DFT results

When ordered In0.75Al0.25N (Pm, no. 6) is calculated with SevenNet-l3i5 (machine-learned potential), the shear modulus (Hill average) is 60.54 GPa, the Young's modulus (Hill average) is 159.0 GPa, the Poisson's ratio (Hill average) is 0.313, the Vickers hardness (empirical estimate) is 9.141 GPa, the longitudinal speed of sound in a polycrystal is 6.049 km/s and the transverse speed of sound in a polycrystal is 3.156 km/s.
We ran LDA on VTa (R-3m, no. 166) (remark: doubtful: it relaxed to a cell whose proportions differ from the given one's by over 8%) and found that its energy of formation is 0.4 eV per atom.
We ran PBEsol on Ru6GeAs (R-3m, no. 166) and found that its density of states within about 0.2 eV of the Fermi level is 1.155 states/eV per atom.
When PbGeCl6 (P312, no. 149) is calculated with PBE+D3(BJ), the volume is 30 Å³ per atom.
We ran RPBE on rutile SnO2 (P42/mnm, no. 136) (+1.5% (001) biaxial strain) and found that its energy relative to the unstrained cell is 3.991 meV/atom and its mean in-plane stress, positive in tension is 3.472 GPa.
We ran r2SCAN on ordered Zn3P0.5As1.5 (R-3m, no. 166) and found that its volume is 20 Å³ per atom.
We ran PBE+D3 on ordered Mg0.5Cd0.25Zn0.25O (Imm2, no. 44) and found that its hole mass (harmonic mean over directions) is 0.738 m_e.
We ran r2SCAN on A15 V3Ga and found that its density of states within about 0.2 eV of the Fermi level is 1.681 states/eV per atom.
When Nb2AlC MAX phase (P63/mmc) is calculated with LDA, the lowest optical phonon at the zone centre (negative if imaginary) is 85.73 cm⁻¹.
We ran r2SCAN+D3(BJ)-ATM on Al3P2As (Imm2) (on the lattice of Ga3P2As) and found that its static permittivity is 10.
We ran LDA on Sb2Te3 (R-3m, no. 166) (under an applied pressure of 3 GPa) and found that its calculated band gap is 0.0 eV. When Sb2Te3 (R-3m) at ambient pressure is measured, the band gap is 0.3 eV (300 K).
We ran LDA on ZrCl4 (P2/c, no. 13) (under an applied pressure of 4 GPa) and found that its mean electron mass is 1.10 electron masses.
We ran PBE0@PBE on KBiO2 (R-3m) and found that its calculated smallest direct gap is 3.522 eV.
When ordered Hf0.5Zr0.5 (P-6m2, no. 187) (under an applied pressure of 4.5 GPa) is calculated with PBEsol (remark: doubtful), the mean Fermi velocity is 3.058 10⁵ m/s.
We ran PBE on LuNi2Ga2C (I4/mmm, no. 139) (remark: doubtful) and found that its density is 8.207 g/cm³, its mean distance to the nearest neighbour is 2.198 Å, its lattice constant c is 14.27 Å and its mean distance from the Ga site to its first shell of neighbours is 1.966 Å.
When PbSnPSb (R3m, no. 160) is calculated with PBEsol0, the calculated smallest direct gap is 1.820 eV.